{"formula": "Rh₇CoW", "sg": "Fmm2", "xc": "r2SCAN+rVV10", "net magnetization [Bohr magnetons per atom]": 0.16}
{"formula": "MnYCsBr₆", "sg": "P312", "case": "(11-20) facet, d_slab = 7.0 Å", "xc": "HSE06 hybrid DFT", "E_surf [J m-2]": 0.10}
{"formula": "AgPd₁₄Nb", "sg": "P4/mmm", "case": "point defect Nb(Pd)[0] (site 5 of 5), periodic cell with 32 atoms", "xc": "DFT (PBEsol)", "N(E) within ~0.4 eV of EF [states/eV per atom]": 0.860}
{"formula": "ordered W₀.₅Mo₀.₅Ge", "sg": "P-6m2", "xc": "r2SCAN meta-GGA", "ΔEf [eV/atom]": 0.11}
{"formula": "Cd₂RaSb₂", "sg": "P-3m1", "case": "(11-20) facet, d_slab = 12.0 Å", "xc": "r2SCAN meta-GGA", "E_vac − E_CBM [eV]": 3.06}
{"formula": "Sc4Te3Se3", "sg": "C2", "xc": "r2SCAN meta-GGA", "ΔEf [eV/atom]": -1.64}
{"formula": "LaZn5Ga2", "sg": "Immm", "case": "(100) surface, 10.1 Å film", "xc": "r2SCAN meta-GGA", "E_surf [J m-2]": 1.09}
{"formula": "Al₇NiRu₆", "sg": "R-3", "case": "point defect Sn(Al) (next to 2 Ni and 6 Ru), 1 in every 14 substituted", "xc": "WC", "N(E) within ~0.4 eV of EF [states/eV per atom]": 0.661}
{"formula": "Zn₃Be₃Si₅GeAs₁₂", "sg": "P1", "xc": "r2SCAN meta-GGA", "ΔEf [eV/atom]": -0.27}
{"formula": "Cu₆PdPt₅", "sg": "P2/m", "case": "point defect Co(Pt) (next to 8 Cu and 4 Pt), 1 in every 10 substituted", "xc": "GAM", "remark": "doubtful: it includes the strain energy of another functional's geometry", "substitution energy [eV]": 0.79}
{"formula": "ZrCl", "sg": "P-3m1", "case": "sheet, 3 layers", "xc": "r2SCAN+D3(BJ)", "workfunction [eV]": 4.50}
{"formula": "MnLiF₄", "sg": "P2₁/c", "case": "(001) facet, d_slab = 13.1 Å", "xc": "HISS", "E_vac − E_CBM [eV]": 4.46}
{"formula": "Ti2SeS5", "sg": "Pm", "xc": "r2SCAN+D3(BJ)", "remark": "doubtful", "reciprocal of the direction-averaged inverse hole effective mass [m0]": 0.899}
{"formula": "Ti4Zr2CoRh5", "sg": "I4/mmm", "xc": "r2SCAN meta-GGA", "net magnetization [Bohr magnetons per atom]": 0.10}
{"formula": "Al₂GaInO₆", "sg": "R-3", "xc": "PBEsol+SOC", "computed largest energy gap near the Fermi level [eV]": 3.181, "computed E_gap (HOMO-LUMO) [eV]": 3.181}
{"formula": "Au₅MgAs", "sg": "P4/mmm", "case": "point defect V(Au)[0] (10-fold site), periodic cell with 28 atoms", "xc": "r2SCAN meta-GGA", "N(E) within ~0.4 eV of EF [states/eV per atom]": 0.358}
{"formula": "SnGa₃Ag₁₂", "sg": "P4/mmm", "xc": "HSE06 hybrid DFT", "remark": "doubtful", "N(E) within ~0.4 eV of EF [states/eV per atom]": 0.297}
{"formula": "zhangpeishanite (BaFCl)", "case": "point defect Baᵢ[0], 24-atom supercell, referenced to the pure elements", "xc": "r2SCAN meta-GGA", "remark": "doubtful", "formation energy [eV]": 5.87}
{"formula": "GaAuNi₂", "sg": "P4/mmm", "xc": "DFT (PBEsol)", "remark": "doubtful: the average over energy may be far from the value at the Fermi level itself, and can even change the other way", "N(E) within ~0.4 eV of EF [states/eV per atom]": 0.681}
{"formula": "W₅Nb₂", "sg": "R-3m", "case": "(0001) facet, d_slab = 19.3 Å", "xc": "optB88-vdW", "remark": "doubtful: it includes the strain energy of another functional's geometry", "E_surf [J m-2]": 3.57}
{"formula": "Ca₂TeO₅", "sg": "C2/c", "xc": "HSEsol", "computed largest energy gap near the Fermi level [eV]": 4.103, "computed E_gap (HOMO-LUMO) [eV]": 4.103}
{"formula": "InIr₄Se₈", "sg": "F-43m", "xc": "DFT (PBEsol)", "volume per atom [Å³ per atom]": 22.8}
{"formula": "Zn₆Cd₂S₅Se₃", "sg": "P3m1", "case": "point defect Znᵢ[0], 48-atom supercell, referenced to the pure elements", "xc": "DFT (PBEsol)", "remark": "doubtful: the cells may differ in a second way, such as a distortion that only some of them made, so their differences needn't come from the stated change", "formation energy [eV]": 2.58}
{"formula": "monoclinic NbAlO₄", "xc": "DFT (PBEsol)", "ΔEf [eV/atom]": -2.95}